First-principles data

rhombohedral yttrium scandium aluminum oxide Y₂ScAlO₆ (space group R3); PBEsol; vL (polycrystal) 7.439 km s⁻¹; shear sound speed (polycrystalline) 3.860 km s⁻¹; Debye temperature (elastic) 562.2 K
orthorhombic Mo₂AsP (space group Pmn2₁); MACE-MPA-0 (machine-learned potential); formation energy per atom -0.44 eV/atom
cubic niobium oxide NbO (space group Pm3̄m); PBEsol; lattice constant a 4.191 Å; density 7.371 g/cm³; average nearest-neighbor distance 2.095 Å; smallest interatomic separation 2.095 Å; vs experiment: a = 4.21 Å (X-ray diffraction), density 7.3 g/cm³ (cubic, theoretical density)
rhombohedral indium gallium aluminum sulfide InGa₂AlS₆ (space group R3), neutral vacant S site (site 2 of 2), supercell of 30 atoms; HSE06@PBE; computed maximum gap around the Fermi energy 1.803 eV; computed ε(lowest unoccupied) − ε(highest occupied) 1.803 eV
hexagonal indium sulfide InS (space group P6₃/mmc), two-dimensional structure, 2 layers thick; PBE+D3(BJ); E_vac − E_VBM 6.13 eV
NiCuAl3 (space group P-3m1), (11-20) surface, 6.1 Å film; LDA; computed E_gap 0.00 eV
tetragonal BN (space group I4̄m2), C substitutional on N, (001)-oriented, in-plane biaxial strain of -2%, 1 of 16 sites doped; PBE+D3 (remark: doubtful); total magnetic moment per cell 0.153 Bohr magnetons; maximum atom-resolved spin moment 0.044 Bohr magnetons
(010) monoclinic BiSbSeTe₂ surface (space group Cm), 6.4 Å thick film; WC (remark: doubtful: it includes the strain energy of another functional's geometry); surface energy γ 0.48 J/m^2
(112̄0) rhombohedral Zn₅S₃Se₂ surface (space group R3m), 7.9 Å thick film; PBE; computed smallest direct gap 2.248 eV
trigonal ZrPI (space group P3m1); PET-OMat-S+D3(BJ) (machine-learned potential); C44 11.51 GPa; Poisson's ratio (Voigt–Reuss–Hill average) 0.223
InAl3C3 (space group P-6m2), As substituting for C (4-fold site), 1 in 12; PBEsol; DOS near EF (about ±0.4 eV) 0.244 states/eV per atom
(112̄0) rhombohedral CaHgF₂I₂ surface (space group R3̄m), 5.9 Å thick film; WC; surface energy γ 0.29 J/m^2